Computed values

r2SCAN gives IrV2O6 [P321, no. 150] a G of 101 GPa and a Young's modulus of 265 GPa.
r2SCAN gives ZrNiAl-type LaPdSn a calculated density of 8.38 g/cm^3, an energy above the convex hull of competing phases of -45 meV per atom, a cohesive energy (E_coh) of 4.75 eV atom⁻¹ and a D(EF) of 0.24 per eV per atom.
r2SCAN+rVV10 gives CoNbTe2 [P2_1/c, no. 14] a ΔEf of -0.37 eV atom⁻¹.
r2SCAN+rVV10 gives Ir4OS7 [P2/m, no. 10] a volume of 15.9 Å³ per atom.
r2SCAN+rVV10 gives NiMo6Te6 [C2/m, no. 12] a sliding energy barrier of 0.00 meV/Å^2 and a sliding barrier ΔE_slide (larger value if there are two inequivalent gaps) of 0.00 meV/Å^2.
r2SCAN predicts that Sc2GaO4 [P-3, no. 147] has a ΔEf of -3.13 eV atom⁻¹.
r2SCAN predicts that In2TaO5 [C2/c, no. 15] has a volume of 13.2 Å³ per atom.
r2SCAN gives TiMo6Co [R-3m, no. 166] a G of 110 GPa and a Young's modulus of 287 GPa.
r2SCAN gives Ti2VCo3H5 [P4/nmm, no. 129] a ΔEf of -0.31 eV atom⁻¹.
r2SCAN+DMFT at 600 K with a fixed double counting gives Sc2ZrFe2Ru4Sb3 [I4/mmm, no. 139] (double counting: fixed, bands: r2scan, kelvin: 600) a share of the density of states projected onto magnetic ions at the poorer gap edge in dynamical mean-field theory (0 if there is no gap or a wide band sets it) of 0.00 %.
r2SCAN+rVV10 predicts that a (112) slab of BiAuSe2 [C2/m, no. 12] (remark: perhaps lowered by a distortion) has a surface formation energy of 0.33 J/m².
r2SCAN gives ZnSnP2 [Pna2_1, no. 33] a K0 of 73 GPa. Measurements on ZnSnP2 (chalcopyrite, I-42d) find a bulk modulus of 69.4 GPa (298 K).